Calculations on a complex of one arsenic vacancy and 2 hydrogen atoms near the interface of Al2O3 on the cation-terminated In0.5Ga0.5As(001) surface (distance into In0.5Ga0.5As from interface 1: 2.0 Å (upper cation-terminated (001) face of In0.5Ga0.5As, Al2O3 overlayer)) with HISS (remark: one site in one model; shallow levels aren't counted; the passivant doesn't stay bonded at the defect; includes a wider rearrangement of the stack; its depth differs with its charge) yield a preferred charge state in the p-type limit (Fermi level at the In0.5Ga0.5As VBM) of 3 e and a stable charge state for the Fermi level at the In0.5Ga0.5As conduction band minimum of -1 e.